At the r2SCAN+rVV10 level, the cubic Mg$_2$Sn(111) surface (11.8 Å slab) shows a valence band maximum below the vacuum level of 3.51 eV.
At the DFT-PBE level, Mg2SnSiN4 (space group Pm) shows an excess enthalpy over a mechanical mixture of R3m MgSnN$_2$ and R3m MgSiN$_2$ of 21.19 meV/atom.